Simulation summary

When CaI2 in Pnnm, #58 (+0.8% uniaxial strain parallel to [010]) is calculated with r2SCAN, the ε_s is 7.2.
When CaLa2S4 in I-42d, #122 is calculated with PBEsol, the ε_s is 19.9.
When K2HgO2 in I4/mmm, #139 (+0.5% uniaxial strain parallel to [110]) is calculated with PBEsol, the ε_s is 6.6.
We ran PBE on ordered Mg0.5Cd0.5S in P3m1, #156 (+1% uniaxial strain parallel to [1-100]) and found that its ε_s is 8.1.
Experimentally, RbCl (Fm-3m) has a static permittivity of 4.9 (NaCl structure, 300 K, 500 Hz to 20 MHz). We ran revPBE on rock-salt RbCl and found that its ε_s is 6.8.
We ran PBE+D3(BJ) on PbSiN2 in P3m1, #156 (remark: doubtful) and found that its ε_s is 11.9.
We ran PBE+D3(BJ) on WS2 in P63/mmc, #194 (+1% uniaxial strain parallel to [11-20]) and found that its ε_s is 11.7.
We ran r2SCAN on Cs3RbPt2Cl12 in P-4m2, #115 (+6.75% [001]/[100] shear strain) and found that its ε_s is 5.3.
In experiments on unstrained AlAs (zincblende, F-43m), the static permittivity is 10.06. When zinc-blende AlAs (+2.25% [110]/[001] shear strain) is calculated with PBEsol, the ε_s is 11.6.
We ran PBEsol on ordered Zr0.75Ti0.25O2 in I-42m, #121 and found that its ε_s is 42.9.
We ran PBE on ordered Sc0.5In0.5N in P4/mmm, #123 (remark: doubtful) and found that its ε_s is 76.5.
We ran r2SCAN+D3(BJ) on Cs2SiF6 in Fm-3m, #225 (+2% uniaxial strain parallel to [111]) and found that its ε_s is 4.7.